an intermediate of the gas-phase ligand exchange PtH(MeCp)(CH3)2 + AlH3 → PtH2(MeCp)(CH3) + AlH2(CH3), singlet, with both the old and the new bonds / ωB97X-D3(BJ) / Pt-C distance (bond that the reaction breaks) 2.19 Å / Pt-C Mayer bond order (bond that the reaction breaks) 0.55 / Al-H distance (bond that the reaction breaks) 1.75 Å / Al-H Mayer bond order (bond that the reaction breaks) 0.45 / Pt-H distance (bond that the reaction forms) 1.72 Å / Pt-H Mayer bond order (bond that the reaction forms) 0.42